Simulation summary

Calculations on Pd_Ir (4-fold site) in tetragonal Mg₂MnIr₅B₂ (P4/mbm, No. 127) (1-in-20 replacement) with r²SCAN+rVV10 (remark: not the ground state) yield a density of states within about 0.4 eV of the Fermi level of 0.356 states/eV per atom, a spin polarisation near the Fermi level of 22.67 %, a net spin moment of the cell of 14.08 μB and a largest spin moment on one atom of 3.568 μB.
With DFT-HSE06, we obtain for a (110)-oriented surface of monoclinic Au₃Sn₂Bi₂ (C2/m, No. 12) (8.1 Å thick layer) a work function of 4.1 eV.
With DFT-HSE06, we obtain for hexagonal La₃Au₂Ag₃ (P6̄2m, No. 189) a computed band gap of 0.0 eV.
With DFT (LDA), we obtain for trigonal Ti₇RhAl₄C₄ (P3̄m1, No. 164) (middle one of the dopant pairs) a density of states within about 0.4 eV of the Fermi level of 0.483 states/eV per atom.